GaN(101̄0) with a 1:1 F:Ga and 1:1 H:N top-layer termination, after HF adsorption of 2.0 nm⁻², surface area of 0.99 nm² per cell / r2SCAN+rVV10 / vacuum-level shift ΔE_vac from the unmodified surface, with the slab-interior potential as reference 0.14 eV
germanium (100)-(2×1) with a single hydrogen on each dimer atom, after 3.1 H per nm² are replaced by fluorine, surface area of 1.28 nm² per cell / rev-vdW-DF2//r2SCAN+rVV10 (remark: r2SCAN+rVV10 missed its lab check on level shifts) / vacuum-level shift ΔE_vac from the unmodified surface, with the slab-interior potential as reference 1.13 eV
(001) surface of hydroxylated monoclinic ZrO₂, 7.5 bridging OH groups per nm², following adsorption of 1.9 HF per nm², surface area of 1.07 nm² per cell / HSE06//r2SCAN+rVV10 / vacuum-level shift ΔE_vac from the unmodified surface, with the slab-interior potential as reference -0.11 eV
initially adsorbate-free p(2×2) buckled-dimer Si₀.₅Ge₀.₅(100), bearing 8.2 adsorbed H atoms per nm², surface area of 1.23 nm² per cell / RPBE//r2SCAN+rVV10 (remark: a rebuilt layer, which a real surface needn't reach; one random arrangement of the alloy; r2SCAN+rVV10 missed its lab check on level shifts) / vacuum-level shift ΔE_vac from the unmodified surface, with the slab-interior potential as reference -0.19 eV